Computed values

MVS gives a sheet of AgS2 (Fmmm) (2 layers) an electron affinity of 5.55 eV.